DFT results

LuScY2O6 in Cm by DFT (r2SCAN) -> mean electronic relative permittivity 3.937, long-wavelength refractive index (mean over directions) 1.984
Cu2SSe in No. 156 by PBE+D3(BJ) -> computed band gap 0.00 eV
Al2AsSb in No. 156, neutral As vacancy defect (Vac_As) (site 3 of 3), 48-atom cell, from the pure elements by MACE-MPA-0 (machine-learned potential) -> defect formation energy 3.15 eV
half-Heusler TiPtGe(110) surface in No. 216, 8.4 Å film by DFT (PBEsol) (remark: doubtful: the gap is so narrow that the bands may be crossed or inverted) -> computed band gap 0.03 eV
Na4Au2CSe in No. 38, P incorporated on the Se sublattice (P_Se), 1 in 4 by PW91 (remark: doubtful) -> density of states within about 0.4 eV of the Fermi level 0.152 states/eV per atom
Sn2Ge3SiN8 in Pm by HSEsol -> computed widest gap near the Fermi level 2.496 eV, computed gap between filled and empty levels 2.496 eV
Pt2Pd3, (100) film, about 8 Å thick ({211} on the underlying cubic axes), with Zn for the outermost Pd by DFT (PBE) -> work function 4.68 eV
MgIrAl2 in No. 225, neutral Ir vacancy defect (Vac_Ir), 32-atom cell by DFT (PBE) -> mean outward shift of the defect site's first shell of neighbours -0.029 Å, largest shift of a host atom 2.467 Å
fluorite-type Al2Cu by DFT (PBE) -> lattice constant a 5.786 Å, density 4.029 g/cm³, mean distance to the nearest neighbour 2.505 Å, shortest distance between two atoms 2.505 Å [experimental value: Al2Cu (I4/mcm): density = 4.35 g/cm³]
In3GaN4 in No. 215 by DFT (PBE) (remark: doubtful) -> elastic Debye temperature 401.7 K
Ba2SnS4 in No. 14 by HSE06@PBE -> computed widest gap near the Fermi level 2.836 eV, computed gap between filled and empty levels 2.836 eV
half-Heusler HfCoBi, Ru incorporated on the Co sublattice (Ru_Co), 1 in 8 by DFT (PBEsol) (remark: doubtful) -> net spin moment of the cell 0.274 μB, largest spin moment on one atom 0.019 μB